Simulation summary

compound & symmetry & system & functional & remark & adsorption energy of atomic carbon at the GGA-RPBE level [eV] \\
\hline
MoSi2-type Zr$_{2}$Pd & I4/mmm & (103) surface plane, slab: large & RPBE & - & 1.06 \\
monoclinic Cu$_{3}$AsSeS$_{3}$ & Cm & (010) surface plane & RPBE & - & 3.11 \\
CsTl3Sn & Cmcm & (110) surface & RPBE & relaxed again to an a axis 6% longer than its try's & 4.86 \\
tetragonal FePd$_{8}$ & I4/mmm & (301) surface plane & RPBE & - & 2.51 \\
hexagonal Ca$_{3}$Au$_{2}$Cd$_{3}$ & P$\bar{6}$2m & (11$\bar{2}$1) surface plane & RPBE & relaxed again to a volume 8% larger than its try's & 3.96 \\
Ba2PtIn3 & Cm & (20-1) surface & RPBE & - & 3.52 \\
HfNi2Si2 & I4/mmm & (001) surface, slab: large & RPBE & - & 1.76 \\
KAgSn3 & I4mm & - & RPBE & relaxed again to a volume 9% larger than its try's & 4.13 \\